{"formula": "CsTbBr₄ (cesium terbium bromide)", "sg": "P1̄", "case": "(010) slab, against: Si", "xc": "band alignment (HSE06, as a correction to r2SCAN+rVV10)", "remark": "about 0.6 eV less on a face of like energy", "HSE06 carrier barrier min(ΔE_c, ΔE_v) from Si [eV]": 1.83}